rev-vdW-DF2 predicts that Ga$_6$P$_5$Sb (P3m1) (on the lattice of In6P5Sb) has a calculated energy gap of 0.00 eV.